Relaxed structures from a DFT study of Ru(acac)3 adsorbed on amorphous HfO2 with 6.7 OH per nm²

They can include metastable forms and reference structures, such as a clean host or a free molecule. Learned potentials proposed many of the starting structures, and made any amorphous part.

A slab (C15H49Hf56O132Ru, net moment 1 μB), relaxed in r2SCAN+rVV10 with the first 98 atoms held:
253
Lattice="15.2472 0 0 -0.319 15.6743 0 0 0 37" pbc="T T F"
H 7.604 2.005 5
H -0.179 9.842 5
O 8.225 2.324 5.655
O 0.442 10.161 5.655
H 1.45 0.731 6.021
H 4.524 0.803 6.006
H 8.914 8.568 6.021
H 11.988 8.641 6.006
O 8.821 7.727 6.479
O 1.038 15.564 6.479
O 3.826 1.022 6.627
O 11.291 8.86 6.627
H 10.919 1.131 6.691
H 3.136 8.968 6.691
O 7.547 5.319 6.869
O -0.236 13.156 6.869
O 5.129 7.232 7.066
O 12.593 15.069 7.066
Hf 7.816 3.453 7.209
H 10.625 4.383 7.22
Hf 0.033 11.29 7.209
H 2.842 12.22 7.22
O 5.897 3.012 7.3
O 10.089 3.586 7.311
O 13.361 10.85 7.3
O 2.306 11.423 7.311
O 10.721 0.922 7.61
Hf 7.031 7.106 7.559
O 2.938 8.759 7.61
Hf 14.495 14.944 7.559
O 2.511 3.734 7.75
O 9.975 11.571 7.75
O 11.856 6.194 7.916
Hf 10.344 7.409 7.914
O 4.073 14.031 7.916
Hf 2.561 15.247 7.914
Hf 4.123 2.649 7.981
H 1.353 7.215 7.958
Hf 11.587 10.486 7.981
H 8.817 15.052 7.958
O 14.827 1.235 8.287
O 7.044 9.072 8.287
O 0.89 6.638 8.578
O 8.354 14.475 8.578
O 14.596 4.25 8.751
Hf 4.214 7.455 8.782
O 6.813 12.088 8.751
Hf 11.678 15.292 8.782
O 8.764 6.704 8.932
O 0.981 14.541 8.932
Hf 10.463 2.474 9.042
Hf 2.68 10.312 9.042
O 3.262 1.059 9.13
O 8.433 2.797 9.117
Hf 1.417 4.688 9.109
O 10.726 8.896 9.13
O 0.65 10.634 9.117
Hf 8.881 12.526 9.109
Hf 13.088 5.505 9.356
O 3.423 5.713 9.389
O 6.07 6.754 9.431
Hf 5.305 13.342 9.356
O 10.887 13.55 9.389
O 13.534 14.591 9.431
O 11.571 4.074 9.567
O 3.788 11.911 9.567
O 12.37 1.489 9.836
Hf 14.381 2.308 9.78
O 4.587 9.326 9.836
Hf 6.598 10.145 9.78
O 4.514 3.097 9.872
O 11.978 10.934 9.872
O 10.217 0.44 9.973
O 13.995 7.212 9.951
O 2.434 8.277 9.973
O 6.212 15.049 9.951
O 1.076 2.909 10.215
O 8.54 10.746 10.215
O 6.831 4.718 10.661
Hf 7.788 6.702 10.7
Hf 0.68 7.495 10.69
O 14.295 12.555 10.661
Hf 0.005 14.54 10.7
Hf 8.144 15.332 10.69
Hf 4.758 4.939 10.828
Hf 12.222 12.776 10.828
Hf 2.804 2.056 10.92
Hf 10.268 9.893 10.92
O 0.854 5.526 10.956
O 8.318 13.363 10.956
O 11.955 6.266 11.061
O 4.172 14.104 11.061
O 10.081 2.694 11.168
Hf 8.046 3.218 11.179
O 13.575 4.257 11.203
O 2.298 10.531 11.168
Hf 0.263 11.055 11.179
O 5.792 12.095 11.203
O 1.738 0.349 11.34
O 14.601 0.893 11.263
O 7.274 1.351 11.328
O 9.199 8.187 11.336
O 6.809 8.728 11.266
O 14.74 9.188 11.327
O 1.409 13.031 11.548
O 3.048 4.078 11.59
Hf 11.329 4.378 11.645
O 9.186 5.191 11.554
O 10.504 11.92 11.584
Hf 3.52 12.232 11.635
Hf 3.593 8.729 11.742
Hf 11.355 0.885 11.768
O 4.584 6.862 11.796
Hf 13.143 7.8 11.771
O 12.053 14.708 11.807
Hf 5.354 15.644 11.765
O 4.213 1.252 12.161
O 11.686 9.089 12.162
O 9.626 0.061 12.464
O 12.133 2.607 12.53
O 1.847 7.927 12.466
O 4.352 10.463 12.488
Hf 14.953 4.729 12.597
O 14.56 6.738 12.596
Hf 7.16 12.579 12.609
O 6.761 14.578 12.599
O 7.342 6.663 12.729
O 14.807 14.497 12.726
O 5.149 4.561 12.918
O 12.621 12.37 12.898
Hf 0.567 0.938 12.989
Hf 8.034 8.771 12.99
O 2.179 2.281 13.237
O 7.88 3.567 13.249
O 9.649 10.109 13.226
O 0.108 11.412 13.245
O 14.921 2.771 13.293
O 7.15 10.611 13.261
O 10.678 4.778 13.533
O 2.902 12.625 13.534
Hf 3.084 4.214 13.573
Hf 10.549 12.023 13.566
Hf 12.942 14.528 13.748
O 1.402 5.293 13.759
Hf 8.732 5.505 13.754
Hf 5.474 6.687 13.757
O 4.032 8.38 13.836
O 8.859 13.101 13.817
Hf 0.958 13.354 13.759
O 11.767 0.532 13.898
H 15.01 7.139 13.913
H 7.24 15.152 13.863
O 5.931 1.397 14.016
O 13.386 4.533 14.018
O 13.429 9.236 14.011
O 9.445 7.591 14.067
Hf 5.348 10.156 14.141
O 5.627 12.338 14.093
O 1.649 15.426 14.071
Hf 3.674 1.022 14.165
Hf 13.129 2.321 14.199
Hf 11.136 8.858 14.158
O 12.255 7.104 14.266
O 4.433 14.914 14.268
O 14.233 0.58 14.377
Hf 6.177 3.415 14.374
Hf 2.204 7.292 14.368
O 6.466 8.421 14.396
Hf 13.659 11.259 14.363
Hf 9.655 15.041 14.4
O 3.737 5.942 14.628
O 11.225 13.73 14.589
O 4.1 3.032 14.829
O 0.132 7.38 14.84
O 11.577 10.855 14.824
O 7.615 15.374 14.784
O 6.813 5.369 14.859
O 14.27 13.212 14.857
Hf 11.879 5.303 15.065
Hf 4.091 13.12 15.088
H 0.777 3.197 15.565
O 9.778 5.365 15.709
O 4.207 10.947 15.707
O 1.977 13.164 15.713
Hf 6.277 0.316 15.83
O 12.077 3.235 15.751
H 0.177 4.833 15.836
Hf 13.747 8.16 15.791
O 2.316 8.489 15.968
H 3.484 10.36 15.998
O 6.631 2.458 16.194
O 11.679 8.674 16.242
O 14.157 10.289 16.165
O 10.104 0.004 16.295
O 4.203 0.862 16.258
C 0.656 3.976 16.316
H 9.413 5.913 16.41
H 1.581 13.653 16.441
H 4.143 1.757 16.611
H 11.818 2.842 16.611
O 13.06 6.222 16.582
H 1.548 8.533 16.559
H 11.603 9.548 16.643
H 11.811 13.271 16.586
O 5.196 14.076 16.605
H 1.633 4.31 16.674
H 10.641 15.653 16.745
H 7.127 2.692 16.98
H 14.685 10.429 16.955
H 9.419 2.574 17.087
H 8.383 0.109 17.301
O 14.432 2.397 17.252
H 13.49 5.785 17.327
O 7.421 0.157 17.443
C 15.064 3.485 17.448
H 5.729 13.83 17.366
O 14.868 8.262 17.485
H 12.909 12.214 17.513
C 12.338 13.14 17.53
O 12.645 15.473 17.612
C 13.193 14.323 17.837
H 15.033 7.496 18.038
O 11.715 2.216 18.206
C 9.415 2.66 18.176
H 11.577 13.071 18.316
H 14.861 13.13 18.332
H 2.13 15.288 18.35
H 9.519 3.719 18.426
C 14.474 14.14 18.356
H 8.479 2.271 18.573
C 15.019 4.273 18.611
H 0.382 5.169 18.602
Ru 13.468 1.377 18.731
C 10.583 1.907 18.73
C 0.074 15.133 18.87
O 0.041 0.654 19.135
H 1.712 13.751 19.131
C 1.518 14.823 19.131
C 10.406 0.979 19.756
C 14.381 3.952 19.812
O 13.746 2.874 20.041
H 9.386 0.8 20.065
H 1.83 15.256 20.081
O 12.665 0.36 20.239
C 11.405 0.282 20.445
H 14.952 5.83 20.72
C 14.439 4.904 20.97
H 13.424 5.127 21.302
H 11.123 14.043 21.375
C 10.705 15.033 21.565
H 9.628 14.957 21.687
H 14.95 4.422 21.805
H 11.152 15.393 22.495

A slab (C15H49Hf56O132Ru, net moment 1 μB), relaxed in r2SCAN+rVV10 with the first 98 atoms held:
253
Lattice="15.2472 0 0 -0.319 15.6743 0 0 0 37" pbc="T T F"
H 7.604 2.005 5
H -0.179 9.842 5
O 8.225 2.324 5.655
O 0.442 10.161 5.655
H 1.45 0.731 6.021
H 4.524 0.803 6.006
H 8.914 8.568 6.021
H 11.988 8.641 6.006
O 8.821 7.727 6.479
O 1.038 15.564 6.479
O 3.826 1.022 6.627
O 11.291 8.86 6.627
H 10.919 1.131 6.691
H 3.136 8.968 6.691
O 7.547 5.319 6.869
O -0.236 13.156 6.869
O 5.129 7.232 7.066
O 12.593 15.069 7.066
Hf 7.816 3.453 7.209
H 10.625 4.383 7.22
Hf 0.033 11.29 7.209
H 2.842 12.22 7.22
O 5.897 3.012 7.3
O 10.089 3.586 7.311
O 13.361 10.85 7.3
O 2.306 11.423 7.311
O 10.721 0.922 7.61
Hf 7.031 7.106 7.559
O 2.938 8.759 7.61
Hf 14.495 14.944 7.559
O 2.511 3.734 7.75
O 9.975 11.571 7.75
O 11.856 6.194 7.916
Hf 10.344 7.409 7.914
O 4.073 14.031 7.916
Hf 2.561 15.247 7.914
Hf 4.123 2.649 7.981
H 1.353 7.215 7.958
Hf 11.587 10.486 7.981
H 8.817 15.052 7.958
O 14.827 1.235 8.287
O 7.044 9.072 8.287
O 0.89 6.638 8.578
O 8.354 14.475 8.578
O 14.596 4.25 8.751
Hf 4.214 7.455 8.782
O 6.813 12.088 8.751
Hf 11.678 15.292 8.782
O 8.764 6.704 8.932
O 0.981 14.541 8.932
Hf 10.463 2.474 9.042
Hf 2.68 10.312 9.042
O 3.262 1.059 9.13
O 8.433 2.797 9.117
Hf 1.417 4.688 9.109
O 10.726 8.896 9.13
O 0.65 10.634 9.117
Hf 8.881 12.526 9.109
Hf 13.088 5.505 9.356
O 3.423 5.713 9.389
O 6.07 6.754 9.431
Hf 5.305 13.342 9.356
O 10.887 13.55 9.389
O 13.534 14.591 9.431
O 11.571 4.074 9.567
O 3.788 11.911 9.567
O 12.37 1.489 9.836
Hf 14.381 2.308 9.78
O 4.587 9.326 9.836
Hf 6.598 10.145 9.78
O 4.514 3.097 9.872
O 11.978 10.934 9.872
O 10.217 0.44 9.973
O 13.995 7.212 9.951
O 2.434 8.277 9.973
O 6.212 15.049 9.951
O 1.076 2.909 10.215
O 8.54 10.746 10.215
O 6.831 4.718 10.661
Hf 7.788 6.702 10.7
Hf 0.68 7.495 10.69
O 14.295 12.555 10.661
Hf 0.005 14.54 10.7
Hf 8.144 15.332 10.69
Hf 4.758 4.939 10.828
Hf 12.222 12.776 10.828
Hf 2.804 2.056 10.92
Hf 10.268 9.893 10.92
O 0.854 5.526 10.956
O 8.318 13.363 10.956
O 11.955 6.266 11.061
O 4.172 14.104 11.061
O 10.081 2.694 11.168
Hf 8.046 3.218 11.179
O 13.575 4.257 11.203
O 2.298 10.531 11.168
Hf 0.263 11.055 11.179
O 5.792 12.095 11.203
O 14.616 0.874 11.24
O 1.753 0.344 11.336
O 7.288 1.345 11.337
O 9.196 8.183 11.338
O 6.802 8.738 11.269
O 14.747 9.183 11.335
O 9.159 5.184 11.531
O 3.048 4.082 11.595
Hf 11.343 4.361 11.633
O 10.501 11.93 11.567
Hf 3.526 12.227 11.63
O 1.42 13.023 11.551
Hf 3.59 8.731 11.743
Hf 11.361 0.873 11.783
O 4.582 6.869 11.793
Hf 13.138 7.787 11.783
O 12.078 14.718 11.8
Hf 5.351 15.641 11.756
O 4.215 1.254 12.161
O 11.697 9.102 12.151
O 9.669 -0.001 12.512
O 1.848 7.913 12.47
O 4.349 10.467 12.492
O 12.126 2.604 12.553
Hf 14.951 4.72 12.62
O 14.56 6.726 12.608
Hf 7.174 12.594 12.613
O 6.766 14.593 12.597
O 7.332 6.677 12.727
O 14.829 14.485 12.721
O 5.146 4.574 12.922
O 12.633 12.371 12.884
Hf 0.566 0.941 12.968
Hf 8.023 8.786 12.983
O 2.174 2.29 13.234
O 9.64 10.117 13.189
O 0.118 11.418 13.25
O 14.893 2.758 13.258
O 7.881 3.587 13.261
O 7.144 10.621 13.273
O 10.698 4.939 13.456
Hf 10.53 12.049 13.543
O 2.927 12.645 13.535
Hf 3.072 4.223 13.579
Hf 8.729 5.526 13.723
Hf 12.961 14.524 13.748
O 1.376 5.265 13.818
Hf 5.462 6.705 13.755
O 4.024 8.389 13.84
O 8.842 13.098 13.797
Hf 0.97 13.349 13.751
H 7.309 15.213 13.814
O 11.81 0.523 13.919
H 15.002 7.134 13.925
O 5.925 1.442 14.007
O 13.448 9.261 14.003
O 13.445 4.512 14.149
O 9.427 7.621 14.078
Hf 11.119 8.869 14.132
Hf 5.344 10.167 14.145
O 5.638 12.349 14.099
O 1.661 15.44 14.077
Hf 3.666 1.041 14.157
Hf 13.117 2.302 14.246
O 12.269 7.132 14.205
O 14.271 0.558 14.342
Hf 13.647 11.271 14.348
O 4.471 14.944 14.274
Hf 6.174 3.462 14.384
Hf 2.188 7.299 14.377
O 6.459 8.434 14.4
O 11.229 13.738 14.526
Hf 9.712 15.101 14.507
O 3.725 5.955 14.622
O 7.653 15.468 14.739
O 4.088 3.048 14.837
O 0.122 7.395 14.849
O 11.558 10.86 14.79
O 6.793 5.4 14.865
O 14.289 13.211 14.863
Hf 11.857 5.33 15.04
Hf 4.111 13.142 15.079
O 11.667 3.266 15.433
H 10.927 2.715 15.743
O 9.741 5.392 15.688
O 4.224 10.974 15.725
O 2.007 13.183 15.717
Hf 6.291 0.359 15.758
H 0.623 1.995 15.814
Hf 13.73 8.195 15.772
H 14.993 3.53 15.906
O 10.224 0.986 16.037
O 2.31 8.526 15.958
H 3.494 10.396 16.013
H 8.06 11.843 16.118
O 4.221 0.876 16.246
O 6.617 2.482 16.206
O 11.656 8.716 16.224
O 14.088 10.318 16.182
H 9.366 6.021 16.311
H 1.641 13.71 16.432
O 9.291 14.056 16.428
H 9.37 0.968 16.514
C 0.164 2.71 16.502
H 1.531 8.598 16.53
H 11.611 9.627 16.54
H 4.172 1.775 16.593
O 12.967 6.285 16.586
O 5.288 14.106 16.572
O 13.282 1.686 16.66
H 7.177 2.658 16.966
H 14.601 10.482 16.977
C 9.612 12.982 17.006
O 11.985 14.744 17.021
H 0.943 3.122 17.141
C 8.538 11.93 17.098
C 14.352 2.009 17.299
H 14.019 13.138 17.255
O 7.538 0.356 17.365
H 8.91 10.963 17.433
H 5.682 13.838 17.403
H 7.795 15.256 17.431
H 13.059 6.141 17.528
O 14.839 8.272 17.48
C 11.978 13.567 17.538
Ru 11.633 0.841 17.642
C 10.881 12.714 17.555
H 7.768 12.27 17.798
H -0.082 7.47 17.893
H 11.03 11.739 18
C 13.299 13.115 18.08
O 11.174 2.677 18.206
H 9.963 4.941 18.545
H 13.254 12.116 18.51
C 14.617 1.751 18.646
O 10.156 0.022 18.696
H 13.635 13.832 18.832
H 0.33 2.09 19.008
C 10.351 2.948 19.158
O 12.642 0.624 19.34
C 10.246 4.413 19.459
C 9.518 0.643 19.603
C 13.809 1.086 19.567
H 11.224 4.793 19.762
C 9.593 2.023 19.861
H 7.269 15.512 19.874
H 9.52 4.624 20.24
H 8.58 14.448 20.418
C 8.234 15.48 20.388
H 8.947 2.405 20.64
C 14.301 0.853 20.966
H 0.041 1.277 21.131
H 14.013 15.454 21.164
H 8.421 0.188 21.399
H 13.592 1.286 21.674

A slab (C15H49Hf56O132Ru, net moment 1 μB), relaxed in r2SCAN+rVV10 with the first 98 atoms held:
253
Lattice="15.2472 0 0 -0.319 15.6743 0 0 0 37" pbc="T T F"
H 7.604 2.005 5
H -0.179 9.842 5
O 8.225 2.324 5.655
O 0.442 10.161 5.655
H 1.45 0.731 6.021
H 4.524 0.803 6.006
H 8.914 8.568 6.021
H 11.988 8.641 6.006
O 8.821 7.727 6.479
O 1.038 15.564 6.479
O 3.826 1.022 6.627
O 11.291 8.86 6.627
H 10.919 1.131 6.691
H 3.136 8.968 6.691
O 7.547 5.319 6.869
O -0.236 13.156 6.869
O 5.129 7.232 7.066
O 12.593 15.069 7.066
Hf 7.816 3.453 7.209
H 10.625 4.383 7.22
Hf 0.033 11.29 7.209
H 2.842 12.22 7.22
O 5.897 3.012 7.3
O 10.089 3.586 7.311
O 13.361 10.85 7.3
O 2.306 11.423 7.311
O 10.721 0.922 7.61
Hf 7.031 7.106 7.559
O 2.938 8.759 7.61
Hf 14.495 14.944 7.559
O 2.511 3.734 7.75
O 9.975 11.571 7.75
O 11.856 6.194 7.916
Hf 10.344 7.409 7.914
O 4.073 14.031 7.916
Hf 2.561 15.247 7.914
Hf 4.123 2.649 7.981
H 1.353 7.215 7.958
Hf 11.587 10.486 7.981
H 8.817 15.052 7.958
O 14.827 1.235 8.287
O 7.044 9.072 8.287
O 0.89 6.638 8.578
O 8.354 14.475 8.578
O 14.596 4.25 8.751
Hf 4.214 7.455 8.782
O 6.813 12.088 8.751
Hf 11.678 15.292 8.782
O 8.764 6.704 8.932
O 0.981 14.541 8.932
Hf 10.463 2.474 9.042
Hf 2.68 10.312 9.042
O 3.262 1.059 9.13
O 8.433 2.797 9.117
Hf 1.417 4.688 9.109
O 10.726 8.896 9.13
O 0.65 10.634 9.117
Hf 8.881 12.526 9.109
Hf 13.088 5.505 9.356
O 3.423 5.713 9.389
O 6.07 6.754 9.431
Hf 5.305 13.342 9.356
O 10.887 13.55 9.389
O 13.534 14.591 9.431
O 11.571 4.074 9.567
O 3.788 11.911 9.567
O 12.37 1.489 9.836
Hf 14.381 2.308 9.78
O 4.587 9.326 9.836
Hf 6.598 10.145 9.78
O 4.514 3.097 9.872
O 11.978 10.934 9.872
O 10.217 0.44 9.973
O 13.995 7.212 9.951
O 2.434 8.277 9.973
O 6.212 15.049 9.951
O 1.076 2.909 10.215
O 8.54 10.746 10.215
O 6.831 4.718 10.661
Hf 7.788 6.702 10.7
Hf 0.68 7.495 10.69
O 14.295 12.555 10.661
Hf 0.005 14.54 10.7
Hf 8.144 15.332 10.69
Hf 4.758 4.939 10.828
Hf 12.222 12.776 10.828
Hf 2.804 2.056 10.92
Hf 10.268 9.893 10.92
O 0.854 5.526 10.956
O 8.318 13.363 10.956
O 11.955 6.266 11.061
O 4.172 14.104 11.061
O 10.081 2.694 11.168
Hf 8.046 3.218 11.179
O 13.575 4.257 11.203
O 2.298 10.531 11.168
Hf 0.263 11.055 11.179
O 5.792 12.095 11.203
O 6.824 8.714 11.244
O 1.747 0.347 11.342
O 14.599 0.889 11.262
O 7.288 1.347 11.342
O 9.213 8.181 11.333
O 14.742 9.182 11.332
O 9.199 5.189 11.549
O 3.048 4.085 11.595
Hf 11.298 4.394 11.633
O 10.512 11.918 11.598
O 1.402 13.024 11.551
Hf 11.385 0.891 11.735
Hf 3.551 12.21 11.654
O 4.583 6.871 11.778
Hf 13.142 7.805 11.758
Hf 3.603 8.746 11.75
O 12.062 14.698 11.789
Hf 5.335 15.611 11.796
O 4.258 1.308 12.156
O 11.681 9.078 12.166
O 9.658 0.07 12.459
O 12.13 2.631 12.495
O 1.841 7.914 12.459
O 4.376 10.453 12.519
Hf 14.947 4.728 12.603
O 14.529 6.726 12.61
Hf 7.169 12.578 12.622
O 6.786 14.579 12.613
O 7.345 6.652 12.717
O 14.814 14.501 12.728
O 5.138 4.586 12.926
O 12.62 12.392 12.914
Hf 0.575 0.936 12.993
Hf 8.043 8.776 12.967
O 2.188 2.278 13.219
O 9.657 10.113 13.228
O 7.158 10.614 13.238
O 0.103 11.402 13.248
O 14.932 2.77 13.262
O 7.876 3.601 13.251
O 10.695 4.812 13.536
O 2.908 12.627 13.533
Hf 3.072 4.206 13.581
Hf 10.536 12.051 13.583
Hf 5.45 6.695 13.73
Hf 0.97 13.346 13.745
Hf 12.953 14.522 13.748
O 11.838 0.541 13.824
O 1.383 5.271 13.789
Hf 8.736 5.522 13.756
O 4.026 8.358 13.837
O 8.855 13.12 13.812
H 14.966 7.098 13.943
H 7.276 15.069 13.872
O 5.986 1.444 14.044
O 13.406 9.226 14.024
O 4.372 14.904 14.028
Hf 3.678 1.013 14.134
Hf 13.135 2.314 14.143
O 13.415 4.498 14.104
O 9.438 7.595 14.073
O 5.591 12.318 14.121
O 1.644 15.451 14.081
Hf 11.13 8.865 14.166
Hf 5.397 10.147 14.208
O 12.234 7.085 14.336
Hf 2.163 7.285 14.336
O 6.476 8.399 14.325
O 14.257 0.583 14.401
Hf 6.177 3.469 14.377
Hf 13.654 11.268 14.37
Hf 9.708 15.148 14.373
O 3.71 5.948 14.633
O 11.223 13.774 14.62
O 4.099 3.029 14.837
O 11.576 10.872 14.828
O 7.676 15.366 14.771
O 6.807 5.412 14.871
O 0.096 7.349 14.862
O 14.279 13.203 14.862
Hf 11.873 5.262 15.096
Hf 4.106 13.21 15.08
H 3.05 10.174 15.507
O 3.846 10.771 15.541
O 11.992 3.098 15.715
O 9.762 5.318 15.716
O 1.987 13.234 15.68
Hf 6.434 0.462 15.808
Hf 13.709 8.154 15.798
O 2.194 8.668 15.804
O 10.192 0.682 15.969
H 11.279 2.488 15.995
O 4.29 0.778 16.206
O 6.669 2.604 16.22
O 14.116 10.283 16.181
H 7.364 8.11 16.261
O 11.656 8.731 16.267
O 6.433 10.604 16.328
O 5.513 14.217 16.323
H 1.421 8.728 16.386
H 1.589 13.698 16.42
H 9.415 0.766 16.549
H 9.379 5.798 16.456
H 4.165 1.652 16.598
O 12.973 6.242 16.639
H 11.64 9.643 16.581
H 6.224 13.653 16.71
C 7.614 10.187 16.777
H 4.192 5.705 16.946
H 7.215 2.826 16.977
C 7.819 8.725 17.034
H 14.634 10.483 16.965
C 8.651 11.041 17.048
H 10.798 12.622 16.999
H 8.882 8.502 17.124
O 4.889 8.396 17.208
H 9.594 10.554 17.266
C 8.655 12.461 17.284
O 7.633 0.543 17.429
Ru 4.686 10.365 17.414
O 7.654 13.188 17.351
H 13.229 5.994 17.528
H 5.8 6.084 17.523
O 14.882 8.22 17.473
H 9.987 14.139 17.479
O 4.258 12.312 17.561
C 10.004 13.056 17.609
H 7.55 15.333 17.747
C 4.743 6.131 17.791
H 0.01 7.404 17.816
H 3.756 14.825 17.936
C 4.321 7.555 17.982
H 7.328 8.486 17.982
O 2.988 10.174 18.411
H 4.545 5.531 18.679
H 10.235 12.842 18.657
C 4.297 12.902 18.71
H 2.478 13.963 18.801
C 3.549 14.192 18.799
C 3.329 7.873 18.921
C 2.691 9.106 19.058
O 5.657 10.22 19.142
H 0.601 9.242 19.366
H 2.952 7.059 19.525
H 3.784 14.733 19.713
C 4.957 12.402 19.832
C 1.513 9.248 19.971
C 5.643 11.187 19.978
H 1.57 10.2 20.5
H 1.458 8.429 20.686
H 4.975 13.057 20.692
H 7.523 10.966 20.932
C 6.466 10.945 21.209
H 6.254 9.952 21.606
H 6.291 11.697 21.974
